DFT results

crystal & space group & case & functional & result \\
\hline
stannite Cu2CdSiTe4 & I-42m, tetragonal & vanadium atom occupying a Cd lattice site, 1 in every 4 substituted & GGA-PBEsol & cell spin magnetic moment 3 μ_B; maximum atom-resolved spin moment 2.502 μ_B \\
CdHgZn6Te7Se & Cm & - & MACE-MPA-0 (machine-learned potential) & atomic volume 30.7 Å3/atom \\
TiNi2Ga (110) & P4/mmm, tetragonal & 8.5 Å thin film & HSE & theoretical electronic band gap 0.00 eV \\
ordered W0.5Mo0.5 & Cmme, orthorhombic & - & r²SCAN & average DOS within approximately ±0.2 eV of the Fermi level 0.488 states/eV per atom; avg. Fermi velocity vF 7.488 10⁵ m/s \\
PtCuZn3 & C2/c & Au substituting for Cu, 1 in 6 & r²SCAN & energy of substitution -0.06 eV \\
MnPtCuAl (110) & F-43m, cubic & 6.4 Å thin film & GGA-PBEsol & average DOS within approximately ±0.2 eV of the Fermi level 0.456 states/eV per atom; spin polarization near the Fermi level -10.59 %; maximum atom-resolved spin moment 3.916 μ_B \\
WSTe & Pm & sheet, 2 layers & sX-LDA & CBM depth below vacuum 4.08 eV \\
Sc2Pd2Ag & P4/mbm, tetragonal & neutral missing Sc atom, cell size N_atoms = 30 & r²SCAN & average DOS within approximately ±0.4 eV of the Fermi level 0.547 states/eV per atom \\
V2Mo2C3 (001) & C2/m, monoclinic & 15.2 Å thin film & GGA-PBEsol & vacuum work function 3.72 eV \\
Ni5GaSe8 & I-4m2, tetragonal & neutral missing Ni atom (6-fold site), cell size N_atoms = 28 & GGA-PBEsol & average DOS within approximately ±0.4 eV of the Fermi level 0.641 states/eV per atom \\
MgLa2Sn9 & P4/mmm & - & PBEsol+D3(BJ) & average DOS within approximately ±0.4 eV of the Fermi level 0.517 states/eV per atom \\
SnGe5C2 & P1 & neutral Sn vacancy, 32-atom cell & GGA-PBEsol & average DOS within approximately ±0.4 eV of the Fermi level 0.197 states/eV per atom \\